Formula & Space group & System & Method & A$_{iso}$(¹³C) [MHz] & ¹³C anisotropic hyperfine parameter b (A∥ = a + 2b) [MHz] & Site spin magnetisation (Voronoi-cell integration) [electrons] \\
\hline
4H-SiC & P6$_3$mc & Co$_{i}$ defect, 4H polytype, charge +1, spin 1, about C3v symmetry, nucleus: C with 4 Si at 1.87 to 1.98 Å and 1 Co at 2.12 Å, 2.12 Å from the atom with the most spin, mean of 3 alike & PBEsol on HSE06 geometries & 11.6 & 2.78 & 0.029 \\